First-principles data

trigonal LiTlS [P3m1] | r2SCAN meta-GGA | calculated band gap 1.62 eV
hexagonal K₂HfH₆ [P6̄2m], (0001) biaxial strain, ε = +1.5% | rSCAN | calculated band gap 4.24 eV
LaCuSnS3 [P21/m], +1% biaxial strain in the (001) plane | r2SCAN meta-GGA (remark: doubtful: it relaxed to a cell whose proportions differ from the given one's by over 8%) | calculated band gap 1.71 eV
thortveitite (Sc2Si2O7) [C2/m], -0.5% uniaxial strain along [001] | HSE06 hybrid DFT | calculated band gap 6.39 eV